DFT results

DFT-PBEsol gives Ca2 Co1 N2 Ni1 in Pmmm an average DOS within approximately ±0.4 eV of the Fermi level of 0.606 states/eV per atom. DFT-r2SCAN predicts that Ag3 Au2 Ca1 in Imm2 has an average DOS within approximately ±0.4 eV of the Fermi level of 0.357 states/eV per atom, a Γ-point frequency of the computational cell's topmost phonon branch of 233.2 cm-1 and a ΔE_mix vs. F-43m CaAu5 and F-43m CaAg5 of -54.36 meV/atom.